Relaxed structures from a DFT study of AlCl2 adsorbed on Al-terminated NiAl(100)

They can include metastable forms and reference structures, such as a clean host or a free molecule. Learned potentials proposed many of the starting structures, and made any amorphous part.

A slab (Al49Cl2Ni36), relaxed in rev-vdW-DF2 with the first 48 atoms held:
87
Lattice="10.3862 0 0 -3.9947 9.5872 0 0 0 25" pbc="T T F"
Al 1.997 0.4 6
Al 5.992 1.198 6
Al -0.399 1.997 6
Al 3.595 2.796 6
Al 7.59 3.595 6
Al 1.198 4.394 6
Al 5.193 5.193 6
Al -1.198 5.992 6
Al 2.796 6.791 6
Al 6.791 7.59 6
Al 0.399 8.389 6
Al 4.394 9.188 6
Ni 0 0 7.44
Ni 3.995 0.799 7.44
Ni 7.989 1.598 7.44
Ni 1.598 2.397 7.44
Ni 5.593 3.196 7.44
Ni -0.799 3.995 7.44
Ni 3.196 4.794 7.44
Ni 7.19 5.593 7.44
Ni 0.799 6.392 7.44
Ni 4.794 7.19 7.44
Ni -1.598 7.989 7.44
Ni 2.397 8.788 7.44
Al 1.997 0.4 8.881
Al 5.992 1.198 8.881
Al -0.399 1.997 8.881
Al 3.595 2.796 8.881
Al 7.59 3.595 8.881
Al 1.198 4.394 8.881
Al 5.193 5.193 8.881
Al -1.198 5.992 8.881
Al 2.796 6.791 8.881
Al 6.791 7.59 8.881
Al 0.399 8.389 8.881
Al 4.394 9.188 8.881
Ni 0 0 10.321
Ni 3.995 0.799 10.321
Ni 7.989 1.598 10.321
Ni 1.598 2.397 10.321
Ni 5.593 3.196 10.321
Ni -0.799 3.995 10.321
Ni 3.196 4.794 10.321
Ni 7.19 5.593 10.321
Ni 0.799 6.392 10.321
Ni 4.794 7.19 10.321
Ni -1.598 7.989 10.321
Ni 2.397 8.788 10.321
Al 1.997 0.409 11.792
Al 5.974 1.188 11.768
Al -0.39 1.99 11.751
Al 3.591 2.781 11.788
Al 7.584 3.599 11.754
Al 1.197 4.395 11.77
Al 5.202 5.187 11.771
Al -1.208 5.998 11.763
Al 2.819 6.8 11.774
Al 6.805 7.587 11.781
Al 0.391 8.418 11.762
Al 4.387 9.173 11.759
Ni 10.344 0.012 13.216
Ni 7.984 1.583 13.175
Ni 5.619 3.175 13.228
Ni -0.8 3.973 13.171
Ni 3.162 4.802 13.199
Ni 0.822 6.439 13.152
Ni 1.566 2.443 13.304
Ni 7.202 5.576 13.29
Ni 4.83 7.178 13.262
Ni -1.559 7.982 13.297
Ni 2.381 8.772 13.273
Ni 3.979 0.793 13.352
Al 1.937 0.412 14.611
Al 6.025 1.205 14.605
Al -0.444 2.001 14.603
Al 3.592 2.84 14.626
Al 7.618 3.565 14.607
Al 5.18 5.156 14.601
Al -1.143 5.93 14.59
Al 6.815 7.604 14.621
Al 4.382 9.193 14.599
Al 1.149 4.446 14.705
Al 2.871 6.778 14.691
Al 0.418 8.373 14.657
Al 1.533 6.053 16.784
Cl 0.292 8.094 16.957
Cl 1.829 5.516 18.818

A slab (Al49Cl2Ni36), relaxed in rev-vdW-DF2 with the first 48 atoms held:
87
Lattice="10.3862 0 0 -3.9947 9.5872 0 0 0 25" pbc="T T F"
Al 1.997 0.4 6
Al 5.992 1.198 6
Al -0.399 1.997 6
Al 3.595 2.796 6
Al 7.59 3.595 6
Al 1.198 4.394 6
Al 5.193 5.193 6
Al -1.198 5.992 6
Al 2.796 6.791 6
Al 6.791 7.59 6
Al 0.399 8.389 6
Al 4.394 9.188 6
Ni 0 0 7.44
Ni 3.995 0.799 7.44
Ni 7.989 1.598 7.44
Ni 1.598 2.397 7.44
Ni 5.593 3.196 7.44
Ni -0.799 3.995 7.44
Ni 3.196 4.794 7.44
Ni 7.19 5.593 7.44
Ni 0.799 6.392 7.44
Ni 4.794 7.19 7.44
Ni -1.598 7.989 7.44
Ni 2.397 8.788 7.44
Al 1.997 0.4 8.881
Al 5.992 1.198 8.881
Al -0.399 1.997 8.881
Al 3.595 2.796 8.881
Al 7.59 3.595 8.881
Al 1.198 4.394 8.881
Al 5.193 5.193 8.881
Al -1.198 5.992 8.881
Al 2.796 6.791 8.881
Al 6.791 7.59 8.881
Al 0.399 8.389 8.881
Al 4.394 9.188 8.881
Ni 0 0 10.321
Ni 3.995 0.799 10.321
Ni 7.989 1.598 10.321
Ni 1.598 2.397 10.321
Ni 5.593 3.196 10.321
Ni -0.799 3.995 10.321
Ni 3.196 4.794 10.321
Ni 7.19 5.593 10.321
Ni 0.799 6.392 10.321
Ni 4.794 7.19 10.321
Ni -1.598 7.989 10.321
Ni 2.397 8.788 10.321
Al 1.993 0.405 11.765
Al 5.984 1.184 11.777
Al -0.401 2.009 11.752
Al 3.615 2.791 11.783
Al 7.591 3.612 11.767
Al 1.224 4.376 11.765
Al 5.208 5.191 11.793
Al -1.204 6.004 11.767
Al 2.817 6.787 11.754
Al 6.757 7.589 11.774
Al 0.391 8.394 11.763
Al 4.375 9.181 11.767
Ni 0.836 6.364 13.149
Ni 10.341 0.041 13.198
Ni 7.986 1.616 13.209
Ni 1.609 2.385 13.248
Ni -0.767 4.045 13.177
Ni -1.649 7.986 13.198
Ni 3.971 0.771 13.291
Ni 5.66 3.164 13.271
Ni 3.198 4.799 13.28
Ni 7.238 5.631 13.308
Ni 4.748 7.189 13.318
Ni 2.363 8.733 13.285
Al 1.947 0.386 14.612
Al 6.001 1.154 14.614
Al -0.416 2.031 14.592
Al 3.625 2.795 14.606
Al 7.668 3.613 14.614
Al 5.225 5.165 14.606
Al 6.758 7.641 14.622
Al 0.326 8.325 14.595
Al 4.381 9.229 14.595
Al 1.194 4.325 14.689
Al -1.146 6.033 14.713
Al 2.767 6.76 14.653
Al 0.466 5.658 16.788
Cl 2.511 6.899 16.955
Cl -0.066 5.364 18.825

A slab (Al49Cl2Ni36), relaxed in rev-vdW-DF2 with the first 48 atoms held:
87
Lattice="10.3862 0 0 -3.9947 9.5872 0 0 0 25" pbc="T T F"
Al 1.997 0.4 6
Al 5.992 1.198 6
Al -0.399 1.997 6
Al 3.595 2.796 6
Al 7.59 3.595 6
Al 1.198 4.394 6
Al 5.193 5.193 6
Al -1.198 5.992 6
Al 2.796 6.791 6
Al 6.791 7.59 6
Al 0.399 8.389 6
Al 4.394 9.188 6
Ni 0 0 7.44
Ni 3.995 0.799 7.44
Ni 7.989 1.598 7.44
Ni 1.598 2.397 7.44
Ni 5.593 3.196 7.44
Ni -0.799 3.995 7.44
Ni 3.196 4.794 7.44
Ni 7.19 5.593 7.44
Ni 0.799 6.392 7.44
Ni 4.794 7.19 7.44
Ni -1.598 7.989 7.44
Ni 2.397 8.788 7.44
Al 1.997 0.4 8.881
Al 5.992 1.198 8.881
Al -0.399 1.997 8.881
Al 3.595 2.796 8.881
Al 7.59 3.595 8.881
Al 1.198 4.394 8.881
Al 5.193 5.193 8.881
Al -1.198 5.992 8.881
Al 2.796 6.791 8.881
Al 6.791 7.59 8.881
Al 0.399 8.389 8.881
Al 4.394 9.188 8.881
Ni 0 0 10.321
Ni 3.995 0.799 10.321
Ni 7.989 1.598 10.321
Ni 1.598 2.397 10.321
Ni 5.593 3.196 10.321
Ni -0.799 3.995 10.321
Ni 3.196 4.794 10.321
Ni 7.19 5.593 10.321
Ni 0.799 6.392 10.321
Ni 4.794 7.19 10.321
Ni -1.598 7.989 10.321
Ni 2.397 8.788 10.321
Al 2.006 0.403 11.791
Al 5.993 1.197 11.77
Al -0.369 2.001 11.762
Al 3.583 2.787 11.788
Al 7.589 3.619 11.774
Al 1.196 4.373 11.768
Al 5.184 5.199 11.771
Al -1.209 5.979 11.759
Al 2.802 6.787 11.754
Al 6.783 7.601 11.782
Al 0.389 8.394 11.75
Al 4.403 9.181 11.763
Ni 8.024 1.637 13.152
Ni 5.613 3.168 13.2
Ni 3.165 4.811 13.229
Ni 0.787 6.381 13.174
Ni -1.57 7.955 13.216
Ni 2.377 8.779 13.17
Ni 10.364 0.033 13.297
Ni 4.049 0.787 13.303
Ni -0.808 3.974 13.275
Ni 7.165 5.62 13.262
Ni 4.774 7.195 13.292
Ni 1.598 2.38 13.352
Al 2.032 0.348 14.611
Al 3.637 2.811 14.626
Al 1.192 4.428 14.605
Al 5.164 5.167 14.601
Al -1.189 5.983 14.6
Al 2.757 6.805 14.608
Al 6.795 7.617 14.621
Al 0.421 8.349 14.604
Al 4.315 9.216 14.59
Al 6.059 1.171 14.704
Al -0.422 2.008 14.655
Al 7.548 3.657 14.694
Al 7.397 2.135 16.783
Cl -0.627 1.783 16.957
Cl 6.786 2.182 18.818

A slab (Al49Cl2Ni36), relaxed in rev-vdW-DF2 with the first 48 atoms held:
87
Lattice="10.3862 0 0 -3.9947 9.5872 0 0 0 25" pbc="T T F"
Al 1.997 0.4 6
Al 5.992 1.198 6
Al -0.399 1.997 6
Al 3.595 2.796 6
Al 7.59 3.595 6
Al 1.198 4.394 6
Al 5.193 5.193 6
Al -1.198 5.992 6
Al 2.796 6.791 6
Al 6.791 7.59 6
Al 0.399 8.389 6
Al 4.394 9.188 6
Ni 0 0 7.44
Ni 3.995 0.799 7.44
Ni 7.989 1.598 7.44
Ni 1.598 2.397 7.44
Ni 5.593 3.196 7.44
Ni -0.799 3.995 7.44
Ni 3.196 4.794 7.44
Ni 7.19 5.593 7.44
Ni 0.799 6.392 7.44
Ni 4.794 7.19 7.44
Ni -1.598 7.989 7.44
Ni 2.397 8.788 7.44
Al 1.997 0.4 8.881
Al 5.992 1.198 8.881
Al -0.399 1.997 8.881
Al 3.595 2.796 8.881
Al 7.59 3.595 8.881
Al 1.198 4.394 8.881
Al 5.193 5.193 8.881
Al -1.198 5.992 8.881
Al 2.796 6.791 8.881
Al 6.791 7.59 8.881
Al 0.399 8.389 8.881
Al 4.394 9.188 8.881
Ni 0 0 10.321
Ni 3.995 0.799 10.321
Ni 7.989 1.598 10.321
Ni 1.598 2.397 10.321
Ni 5.593 3.196 10.321
Ni -0.799 3.995 10.321
Ni 3.196 4.794 10.321
Ni 7.19 5.593 10.321
Ni 0.799 6.392 10.321
Ni 4.794 7.19 10.321
Ni -1.598 7.989 10.321
Ni 2.397 8.788 10.321
Al 7.577 3.588 11.742
Al 5.179 5.189 11.749
Al -1.197 6.007 11.742
Al 6.789 7.605 11.749
Al 2.008 0.406 11.785
Al 5.978 1.195 11.796
Al -0.375 1.996 11.766
Al 3.594 2.784 11.785
Al 1.209 4.372 11.766
Al 2.792 6.784 11.765
Al 0.397 8.403 11.796
Al 4.399 9.194 11.765
Ni 8.022 1.62 13.181
Ni -0.837 4.02 13.182
Ni 7.197 5.588 13.152
Ni 0.791 6.353 13.181
Ni 4.784 7.197 13.184
Ni 2.393 8.791 13.241
Ni 0.013 0.004 13.295
Ni 1.627 2.377 13.332
Ni 5.577 3.206 13.254
Ni 3.197 4.78 13.295
Ni -1.613 8 13.254
Ni 4.007 0.791 13.396
Al -0.429 2.04 14.596
Al 7.585 3.623 14.585
Al 1.148 4.405 14.596
Al 5.229 5.235 14.566
Al -1.226 5.986 14.585
Al 2.8 6.792 14.613
Al 6.766 7.54 14.566
Al 4.395 9.184 14.613
Al 1.966 0.357 14.669
Al 6.14 1.232 14.691
Al 3.622 2.841 14.669
Al 0.426 8.239 14.691
Al 4.374 0.546 16.478
Cl 1.938 0.226 16.967
Cl 3.732 2.918 16.967
